DFT results

* O2 with 1/2 ML coadsorbed oxygen on an Os(0001)-supported Re monolayer at -3% strain: PET-MAD (a learned potential) O2 dissociation barrier 0.00 eV, dissociative adsorption energy of O2 -7.61 eV